Calculated properties

formula & case & theory & remark & principal component of A(¹⁷⁷Hf) with the smallest absolute value [MHz] & ¹⁷⁷Hf HFC principal value A$_{ii}$ (second largest in magnitude) [MHz] & ¹⁷⁷Hf HFC principal value A$_{ii}$ (greatest in magnitude) [MHz] \\
\hline
monoclinic hafnium(IV) oxide & point defect Cu$_{\mathrm{Hf}}$, charge -1, spin 1, about C1 symmetry, nucleus: Hf with 7 O at 2.04 to 2.24 Å, 3.08 Å from the atom with the most spin & DFT-HSE06 & hardly checked against measurements for such a metal; the ground state is unsure; the isotropic part lacks core polarization & -5.05 & -5.86 & -6.04 \\